HSE06 predicts that the lanthanum nickel germanide La<sub>2</sub>Ni<sub>3</sub>Ge [P-6m2] has a calculated VBM–CBM gap of 0.00 eV.
r2SCAN predicts that lithium zinc orthophosphate [I-4] (+1% strain along [100], no Poisson relaxation) has a low-frequency dielectric constant of 5.6.